Computed values

## AlTaTi2C2 in P-3m1, substitutional silicon on the carbon site (next to 3 Ta and 3 Ti), 1 in 16
HSE06 results
substitutional energy: 4.20 eV

## Bi2ZnBa2 in Cmc21, substitutional selenium on the bismuth site (8-fold site), 1 in 12
PBEsol results
remark: doubtful
substitutional energy: -1.53 eV

## SnAg6Sb in P4/mmm, substitutional magnesium on the tin site, 1 in 4
r²SCAN+SOC results
remark: doubtful: it includes the strain energy of another functional's geometry
substitutional energy: -0.49 eV

## CuAu-ordered InCuS2, substitutional sodium on the indium site, 1 in 8
PBEsol results
substitutional energy: 0.42 eV

## ordered Cd0.5Hg0.5S0.5Se0.5 in Cm, substitutional bismuth on the sulfur site (site 1 of 4), 1 in 8
SOGGA results
remark: doubtful: it includes the strain energy of another functional's geometry
substitutional energy: 1.99 eV

## YB6 in Pm-3m, K substituting for Y, 1 in 4
rev-vdW-DF2 results
remark: doubtful: it includes the strain energy of another functional's geometry
substitutional energy: 1.22 eV

## CaMg6Cu6 in C2/m, Zn substituting for Cu (site 2 of 2), 1 in 12
HSE06 results
substitutional energy: -0.17 eV

## orthorhombic PtSi, substitutional magnesium on the platinum site, 1 in 16
PET-OMat-S (machine-learned potential) results
substitutional energy: 1.74 eV

## ordered Ga0.25Al0.75Sb in P3m1, substitutional germanium on the gallium site, 1 in 4
r2SCAN results
substitutional energy: 1.21 eV

## Cs2RbGaF6 in Fm-3m, Se substituting for F, 1 in 18
r2SCAN results
substitutional energy: 5.87 eV

## ordered Sn0.4Ge0.6S0.4Se0.6 in Cm, substitutional gallium on the germanium site (site 1 of 3), 1 in 9
r2SCAN results
remark: doubtful: it relaxed to a cell whose proportions differ from the given one's by over 8%
substitutional energy: -0.36 eV

## Heusler GaCo2Fe, substitutional niobium on the gallium site, 1 in 8
PBEsol results
substitutional energy: 1.01 eV

## SnPbSSe in Cm, substitutional tellurium on the selenium site (next to 2 Pb and 3 Sn), 1 in 6
HSE06 results
remark: doubtful: it includes the strain energy of another functional's geometry
substitutional energy: 0.48 eV

## MnAl12 in Im-3, Ag substituting for Mn, 1 in 4
LDA results
remark: doubtful: it includes the strain energy of another functional's geometry
substitutional energy: 1.95 eV

## Mo3S2SeTe3 in Cm, substitutional vanadium on the molybdenum site (next to 1 S, 2 Se and 3 Te), 1 in 15
PET-OMat-S (machine-learned potential) results
remark: doubtful: it includes the strain energy of another functional's geometry
substitutional energy: -0.16 eV

## Zr2PdNi3Al2 in P3m1, Ga substituting for Al (next to 3 Ni and 3 Pd), 1 in 8
HSE06 results
remark: doubtful: it includes the strain energy of another functional's geometry
substitutional energy: 0.20 eV